Simulation summary

bare Si(100), with buckled dimers (p(2×2)), reaction PCl3 → PCl* + Cl* + Cl*, 1.18 nm² cell / HSE06-D3(BJ)//r²SCAN+rVV10 (remark: not checked against measurements) / energy change of reaction from isolated reactants to adsorbed products -4.00 eV
cubic MgO (210) slab model (rock salt, Fm-3m, 16 cation layers, no substrate), 4 adsorbed H2O per face in a 2×1 cell (39 Å²) / one-shot HSE06 on r²SCAN+rVV10 orbitals and geometries (remark: the same calculation in r2SCAN+rVV10 missed its lab check) / γ_surf (mean of both faces, relative to the crystal and free H2O at 0 K) -0.42 J m⁻² / adsorption energy per H2O relative to the bare film (negative if favorable) -1.321 eV
gaseous Cu(O2CH), name: (formato)copper / r²SCAN-D4//ωB97X-D3(BJ) (remark: not checked against measurements) / VEA 1.18 eV / adiabatic electron affinity (rearranged anion) 1.47 eV / VDE (rearranged anion) 1.86 eV
α-cristobalite SiO2(101) with a single-silanol density of 4.9 × 10^14 cm⁻², etch step (*NH)(*O)2SiF + HCl(g) → (*O)2SiClF···*NH2 (HCl adding across the Si-N back bond; NH in place of one of the site's O neighbours), cell area 1.63 nm² / transition-state theory on HSE06-D3(BJ)//r²SCAN+rVV10 (remark: r2SCAN+rVV10 missed its lab check on barriers) / log10 of the rate per vacant site in s⁻¹ for barrier crossing from the gas phase, 1 Torr and 25 °C -6.0 / log10 of the rate per vacant site in s⁻¹ for barrier crossing from the gas phase, 1 Torr and 250 °C -2.5 / log10 of the rate per vacant site in s⁻¹ for barrier crossing from the gas phase, 1 Torr and 600 °C -0.6 / log10 of the rate constant (s⁻¹) from the adsorbed state at 25 °C -2.0 / log10 of the rate constant (s⁻¹) from the adsorbed state at 250 °C 3.9 / log10 of the rate constant (s⁻¹) from the adsorbed state at 600 °C 6.9
amorphous HfO2 with 6.7 OH per nm², surface Hf atom (bonded to 6 O, and to O of the adsorbate; 3.0 Å below the adsorbate-free surface's top heavy atom) beside the adsorbed product of the step O-H* + MoO2Cl2 → O-MoO2Cl* + HCl, coverage 0.84 per nm² / r²SCAN ΔSCF on r²SCAN+rVV10 geometries (remark: its lab check passed, but had no case like this; one small patch, and a learned potential made the glass; its calibration, in a metal, may not carry over; the product may have lower forms; less sure for a transition metal in a compound) / Hf 4f7/2 binding energy (referenced to the vacuum level of the adsorbate-free surface, calibrated to one measured line) 21.02 eV
bare Rh(111), C atom (in C2H6N; bonded to 3 H and N; one of 2 alike) of reacted Sn(NMe2)4 (split into C6H18N3Sn (on Rh) and C2H6N (on Rh)), coverage 1.01 per nm² / PBEsol ΔSCF on r²SCAN+rVV10 geometries (remark: not checked against measurements; other products may be lower) / vacuum-referenced C 1s binding-energy shift (using the adsorbate-free surface work function) relative to C bonded to 3 H and N in gaseous Sn(NMe2)4 -0.48 eV
gaseous GeH2(py)⁻, doublet, anion of: dihydrido(pyridine)germanium / ωB97X-D3(BJ) / distance between the central Ge atom and a coordinating H atom 1.609 angstrom / distance between Ge and N 1.987 angstrom / H–Ge–H angle 93 degrees / H–Ge–N angle 94 degrees
bare, unpassivated amorphous InGaZnO4, C atom (in C2H5Zn; bonded to 3 H and C) of reacted ZnEt2 (split into C2H5Zn (on O) and C2H5 (on In)), areal coverage of 0.86 per square nanometer / HSE06 ΔSCF on r²SCAN+rVV10 geometries (remark: not checked against measurements; one small patch, and a learned potential made the glass; other products may be lower) / core-level C 1s binding-energy shift (relative to C bonded to 3 H and C in gaseous ZnEt2) -0.75 eV
In-Ga-Zn oxide (amorphous, 1:1:2 metal atomic ratio), In atom (bonded to 6 O at 2.09 to 2.26 Å), defect-free, melt-quenched sample 2 / r²SCAN with semicore states (remark: such values missed their lab check, which had only other elements; a learned potential made the glass; the sign means little, as η is near 1) / ¹¹⁵In quadrupole coupling C_Q (eQV_zz/h) 236 MHz
Σ85 (920)[001] symmetric tilt grain boundary in fcc Al / DFT (r2SCAN) / radius of the largest empty sphere, measured to the nearest atom center 2.32 angstrom
adsorbed OH on a fluorinated α-Al2O3 (0001) surface carrying 15.3 bridging F atoms per nm², non-dissociative adsorption, θ = 0.73 nm⁻² / ωB97M-V//r²SCAN+rVV10 (remark: not checked against measurements) / adsorption energy (negative if bound) -0.12 eV
4H-SiC (space group P63mc), Ti on C's site, on the 2b site with 4 Si neighbours at a mean 1.88 Å / hybrid DFT (HSE06) / d_NN(Ti–C) at q = +3 2.11 angstrom / off-center distance of the Ti dopant, charge state +3 1.64 angstrom / d_NN(Ti–C) at q = +2 2.12 angstrom / off-center distance of the Ti dopant, charge state +2 1.56 angstrom / d_NN(Ti–C) at q = +1 2.18 angstrom / off-center distance of the Ti dopant, charge state +1 1.47 angstrom
interstitial N at the Σ9 (221)[1-10] symmetric tilt grain boundary in CsCl-type NiAl, 1.35 solute atoms per nm² / PBEsol + Landauer transport (remark: the same calculation in r2SCAN missed its lab check on pure metals' clean boundaries; a lower structure may exist; may not be converged) / Δγ_GB (specific resistance change from the clean GB) 0.12 fΩ m² / specific resistance (resistance × area) 1.18 fΩ m² / mean electron reflection probability 55.8 % / Landauer conductance per unit area 0.4708 ×10¹⁵ S/m²
In-Ga-Zn oxide (amorphous, 3:1:2 metal atomic ratio), In atom (neighbours O at 2.11, 2.13, 2.30, 2.32 and 2.33 Å; H at 1.82 Å; nearest metal Zn at 3.03 Å; 1.82 Å from the defect) at an O vacancy holding two H (charge 0; as two H on metals; the missing O was bonded to 4 In; nearest metals In at 1.9 Å, In at 2.2 Å, In at 2.4 Å, In at 2.4 Å and Ga at 3.4 Å) / LAK on r²SCAN geometries (remark: such values missed their lab check, which had only other elements; a learned potential made the glass; the sign means little, as η is near 1) / ¹¹⁵In quadrupole coupling C_Q (eQV_zz/h) 280 MHz / electric field gradient asymmetry parameter 0.92
pristine Ru(0001), ordered monolayer of the alkyne C14H26 (R-C≡CH → RCC* + ½ H2, R = dodecyl), 5.29 molecules per square nanometre, with 1 in the computational cell / rev-vdW-DF2 (remark: this kind of calculation missed its lab check) / film thickness from the topmost atom of the uncoated substrate to the topmost atom of the monolayer, ignoring hydrogen 17.0 angstrom
fluorosilicate glass (SiOF) with 7% F (modelled as Si36F8O68), one He atom / transition-state theory on r²SCAN+rVV10 (remark: not checked against measurements; the glass is a bond-switching model; uncertain by an order of magnitude or more; a real film may be far more permeable) / 5-cell median of log₁₀ permeability at 25 °C in the dilute limit, with permeability in mol·m/(m²·s·Pa) -15.8 / 5-cell median of log₁₀ permeability at 200 °C in the dilute limit, with permeability in mol·m/(m²·s·Pa) -14.7 / 5-cell median of log₁₀ permeability at 400 °C in the dilute limit, with permeability in mol·m/(m²·s·Pa) -14.2 / 5-cell median of log₁₀ permeability at 900 °C in the dilute limit, with permeability in mol·m/(m²·s·Pa) -13.6
CH2CH on the Al-terminated (001) surface of θ-phase CuAl2 / rev-vdW-DF2 (remark: this method missed its lab check) / formation energy referenced to gas-phase CH4 and H2 1.34 eV
amorphous In-Ga oxide (In:Ga = 1:5), O atom (bonded to 3 Ga; 2.55 Å from the defect) at interstitial H (charge +1; as a hydroxyl; nearest metals Ga at 2.4 Å, Ga at 2.5 Å, In at 2.5 Å, Ga at 2.8 Å and Ga at 2.9 Å) / DFT (r2SCAN) (remark: such values missed their lab check; a learned potential made the glass) / ¹⁷O C_Q 5.65 MHz / electric field gradient asymmetry parameter 0.15
gaseous Te(vinyl)2, name: divinyltellurium / ωB97X-D3(BJ) / vibrational zero-point energy 2.309 eV
amorphous In-Zn-O with In:Zn = 5:1, O atom (neighbours Zn at 2.00 Å (which has 4 O), In at 2.11 Å (5 O), In at 2.19 Å (5 O), In at 2.40 Å (6 O); 3.39 Å from the defect) at an O vacancy holding one H (charge +1; as H on metal; the missing O was bonded to 4 In and 1 Zn; nearest metals Zn at 1.9 Å, In at 2.4 Å, In at 2.6 Å, In at 2.8 Å and In at 2.8 Å) / r²SCAN ΔSCF (remark: not checked against measurements; a learned potential made the glass; without the cell's charged background, about 0.2 eV higher per unit of positive charge) / ΔE_B(O 1s) with respect to the pristine-film O average 0.29 eV
singly charged C3H5N2 cation in the aqueous phase, singlet, protonated at ring N ×2; ligand, in any protonation state: pyrazole / B3LYP-D4/C-PCM with no outer waters / N–H bond length of the H with the most positive partial charge 1.022 angstrom / vibrational zero-point energy 220.8 kJ mol⁻¹
acac-covered NiSi(111) with Ni/Si termination, 1.16 nm² cell, acac: acetylacetonate / r²SCAN+rVV10//rev-vdW-DF2 (remark: not checked against measurements; lies above a mixture of thinner and denser layers in rev-vdW-DF2) / coverage-dependent average formation energy per adsorbate, θ = 3.5 nm⁻², relative to CH4, H2O and H2 in the gas phase 4.44 eV
gas-phase dissociative ionization e⁻ + ZnMePh → ZnMe⁺ + Ph + 2 e⁻ / B2GP-PLYP-D3(BJ)//ωB97X-D3(BJ) (remark: not checked against measurements) / reaction threshold energy from thermochemistry at 0 K 10.82 eV
bond scission step Si(CH3)3(OC(CF3)(CHC(CF3)(O)))(ad) → Si(CH3)2(OC(CF3)(CHC(CF3)(O)))(ad) + CH3(ad) at the (111) face of Ir / harmonic transition-state theory on rev-vdW-DF2 (remark: this method missed its lab check on barriers) / log10 k_fwd (s⁻¹) at 200 °C 1.6 / log10 k_fwd (s⁻¹) at 300 °C 3.4 / log10 k_fwd (s⁻¹) at 400 °C 4.7 / log₁₀(k_−1/s⁻¹), reverse step, per site with θ = 1 for each reacting adsorbate, T = 300 °C -4.1 / log10 of the reactive sticking probability at 300 °C -0.1
initially bare Cu(100), after adsorbing 15.8 O per nm², reaction H2O(g) → O(surface) + H2(g), 1.01 nm² cell / RPBE//r²SCAN+rVV10 (remark: r2SCAN+rVV10 missed its lab check; a rebuilt layer, which a real surface needn't reach; r2SCAN+rVV10's magnetism here may be an artefact) / mean energy of reaction for building up this coverage from zero 1.42 eV
the aqueous reaction HF + Ta(O)(OH)2(OTa(O)(OH)2) → Ta(O)F(OH)2 + Ta(O)(OH)3, undissociated molecules at 1 mol/L in pure water, no explicit solvent / ωB97M-V/C-PCM//B3LYP-D4 (remark: checked against only a few measurements) / Gibbs free energy of reaction at 25 °C -20.1 kJ mol⁻¹
gaseous GaH2(NHMe)⁺, doublet, cation of: dihydrido(methylamido)gallium / ωB97X-D3(BJ) / vibrational zero-point energy 1.804 eV
HCO* on the Ni-terminated δ-Ni2Si(100) surface (axes b < a < c) / rev-vdW-DF2 / shortest C–Ni bond length between adsorbate and surface 1.86 angstrom / shortest O–Ni bond length between adsorbate and surface 1.97 angstrom / C-H bond length of the adsorbed species 1.12 angstrom / C-O bond length of the adsorbed species 1.25 angstrom
fluorinated bixbyite In2O3(111) with 3.4 F/nm², ligand transfer F* + Al(CH3)3 → CH3* + AlF(CH3)2, which hands CH3 to a top In atom (originally bonded to 3 O and 3 F), cell area 1.78 nm² / transition-state theory on HSE06-D3(BJ)//r²SCAN+rVV10 (remark: r2SCAN+rVV10 missed its lab check on barriers; a higher saddle may lie on the way; the products lie above the transition state) / log10 of the rate constant (s⁻¹) from the adsorbed state at 150 °C -2.4 / log10 of the rate constant (s⁻¹) from the adsorbed state at 250 °C 0.2 / log10 of the rate constant (s⁻¹) from the adsorbed state at 350 °C 2.0
bare W(110), reaction Hf(NMe2)4 → C8H23HfN4* + H* (by C-H scission; Hf(NMe2)4 = tetrakis(dimethylamido)hafnium) at a full inhibitor layer of 3-hexyne (bound by hexyne → C6H9* + ½ H2; 3.4 per nm²), 1.48 nm² cell / rev-vdW-DF2//r²SCAN+rVV10 (remark: not checked against measurements; a product has no bond to the surface, and might desorb) / energy change of reaction from isolated reactants to adsorbed products 0.27 eV
beta-trisilicon tetranitride, Ta_Si defect, spin-polarized, total moment 0 μB at charge state -1 and 1 μB at charge state -2 / DD-r²SCAN (remark: the spin is unsure) / generalised configuration coordinate offset ΔQ between the -1 and -2 charge states 1.84 amu^½ Å / largest single-atom relaxation between charge states -1 and -2 0.18 angstrom
S substituting for Mo at the (114)[1-10] symmetric tilt grain boundary in C11b MoSi2, one solute atom per 0.81 nm² / RPBE (remark: not checked against measurements; the fracture surfaces are metastable) / ΔW_sep per solute atom (Rice-Wang), solute at the most stable site of either fracture surface, negative for embrittlement -4.18 eV